Calculations on inward diffusion of F at the Si-terminated Mo3Si(110) surface (the most weakly bound atom of an adsorbed layer of 4.4 F atoms/nm² (3 per cell), with the others left on the surface, from its most stable site up to 2.15 Å deep to that 2.15 to 4.3 Å deep) with rev-vdW-DF2 (remark: not checked against measurements) yield a rate prefactor (300 °C) of 6.1e+12 s⁻¹.